Calculated properties

MgNi₆As₄ (P6̄m2) was studied in HSE06, where its calculated band gap E_g equals 0.00 eV. Within HSE06, Cs₂FeBrF₆ (I4/mmm) (uniaxial [110] strain of +2.4%) is found to have a calculated band gap E_g of 3.23 eV. Within PBEsol, In₃BAs₄ (Cm) is found to have a calculated band gap E_g of 0.00 eV. Within HSE06, Fe₂PdAl₂B₂ (Cmmm) (under biaxial strain of -1.6% in the (001) plane) is found to have a calculated band gap E_g of 0.00 eV.